First-principles data

Y5ScNi2Zn4 [C2/m] / r2SCAN meta-GGA / bulk modulus B: 74 GPa
Zn2WO4(001) [C2/c], 6.5 Å slab / HISS (remark: doubtful: the cells may differ in a second way, such as a distortion that only some of them made, so their differences needn't come from the stated change) / E_vac − E_CBM: 3.03 eV
Sb6Te3Se [Pm] / r2SCAN meta-GGA / density: 6.305 g/cc / average nearest-neighbor distance: 2.938 Å / a-axis length: 7.386 Å / b-axis lattice constant: 4.241 Å / c-axis length: 10.55 Å / β angle of the conventional unit cell: 108.1 deg
ReSeTe [P-1] / HSEsol / theoretical direct gap E_g,dir: 1.448 eV